DFT results

α-cristobalite SiO2(101) with a single-silanol density of 4.9 nm⁻², band of the Si-O stretch of OH bonded to Ru and Si (one mode per cell) at the reacting site before the step O-Ru(EtCp)* + N2H4 → O-Ru(NHNH2)* + EtCpH (earlier: Ru(EtCp)(dmpd) binds at O-H and loses dmpd as Hdmpd; dmpd = 2,4-dimethylpentadienyl), cell area 1.6 nm² by PBEsol (remark: another conformer than in r2SCAN+rVV10) → average interatomic distance in the bonds that stretch 1.667 Å
hydroxylated monoclinic HfO2(-111), with 2.3 terminal OH and 2.3 bridging OH per nm², band of the Hf-O stretch of O bonded to Hf and Si (mixed with the antisymmetric Hf-O stretch of O bonded to three Hf and Si; Si-O stretch of O bonded to three Hf and Si; one mode per cell) at the reacting site after the step O-H* + Si(nPr)Cl3 → O-Si(nPr)Cl2* + HCl, 1.3 nm² cell by PBEsol (remark: the product may have lower forms) → average interatomic distance in the bonds that stretch 2.059 Å
Si(100)-(2×1), with one H on each dimer atom, band of the symmetric N-C stretch of CH3 bonded to N (2 modes per cell) at the reacting site after the step Si-H* + HfCp(NMe2)3 → Si-Hf(C5H5)(NMe2)2* + HNMe2, 1.2 nm² cell by r2SCAN+rVV10 (remark: the product may have lower forms) → average interatomic distance in the bonds that stretch 1.452 Å, Cartesian force constant of the bonded pair projected onto the bond axis 19.6 eV/Å², share of the assigned vibration in the band 78 %
hydroxylated α-Al2O3(0001), with 15.3 bridging OH per nm², band of the symmetric Hf-O stretch of O bonded to two Al and Hf (mixed with the skeletal bend at Al bonded to six O; bend of OH bonded to two Al and Hf; one mode per cell) at the reacting site before the step O-H* + (O)2HfCl2* → (O)3HfCl* + HCl (earlier: HfCl4 binds at O-H and loses Cl as HCl, then the grafted group loses Cl as HCl to another O-H), 1.4 nm² cell by PBEsol → average interatomic distance in the bonds that stretch 1.902 Å
β-Si3N4(0001) with 6.0 NH2/nm² and 6.0 NH/nm², band of the antisymmetric Si-N stretch of NH bonded to two Si (the lower in wavenumber of 2 such; one mode per cell) at the reacting site after the step N-H* + Si(nPr)Cl3 → N-Si(nPr)Cl2* + HCl, cell area 1.5 nm² by rev-vdW-DF2 (remark: the product may have lower forms) → average interatomic distance in the bonds that stretch 1.721 Å
amorphous InGaZnO4 with a surface OH density of 6.9 nm⁻², band of the O-H stretch of hydrogen-bonded OH bonded to Ga and In (one mode per cell) at the reacting site after the step O-H* + HfCl4 → O-HfCl3* + HCl, cell area 1.2 nm² by r2SCAN+rVV10 (remark: one small patch, and a learned potential made the glass; the product may have lower forms) → average interatomic distance in the bonds that stretch 0.989 Å, Cartesian force constant of the bonded pair projected onto the bond axis 37.4 eV/Å², H-bond contact distance between H and O 1.74 Å
pristine Mo(110), band of the Mo-C stretch of C bonded to three Mo, O and W (mixed with the skeletal bend at C bonded to O and W; skeletal bend at W bonded to five C and four Mo; the higher in wavenumber of 2 such; one mode per cell) at the reacting site after the step W(CO)6 → W(CO)5* + CO*, cell area 1.1 nm² by r2SCAN+rVV10 (remark: the product may have lower forms) → average interatomic distance in the bonds that stretch 2.195 Å, Cartesian force constant of the bonded pair projected onto the bond axis 5.2 eV/Å², share of the assigned vibration in the band 28 %
pristine Ru(0001), band of the O-C stretch of CH3 bonded to O (one mode per cell) at the reacting site before the step OMe* → O* + CH3* (earlier: OMe is adsorbed alone), cell area 1.0 nm² by rev-vdW-DF2 → average interatomic distance in the bonds that stretch 1.439 Å
Ge(111) slab with a single H atom adsorbed on every top-layer atom, band of the antisymmetric N-C stretch of CH3 bonded to N (3 modes per cell) at the reacting site after the step Ge-H* + Hf(NMe2)4 → Ge-Hf(NMe2)3* + HNMe2, cell area 1.2 nm² by PBEsol (remark: the product may have lower forms) → average interatomic distance in the bonds that stretch 1.445 Å